First-principles data

crystal & system & method & zero-point energy shift of the penetration transition state relative to the free-gas limit [eV] \\
\hline
one H2 molecule on free-standing graphene with a divacancy whose 4 rim atoms are replaced by O & - & r²SCAN+rVV10 & 0.226 \\
one He atom on free-standing graphene with a divacancy whose 4 rim atoms are replaced by O & - & r²SCAN+rVV10 & 0.098 \\
one HF molecule on free-standing monolayer h-BN with a ten-atom hole (two fused rings) whose 8 rim atoms each carry one H & the relaxed defect's two sides differ, and one is called the upper & r²SCAN+rVV10 & 0.033 \\
single He atom on a pristine freestanding 1H-MoS2 monolayer & - & r²SCAN+rVV10 & 0.095 \\
one Ar atom on free-standing monolayer h-BN with a four-atom hole (one N and its three neighbours) whose 6 rim atoms each carry one H & - & r²SCAN+rVV10 & 0.030 \\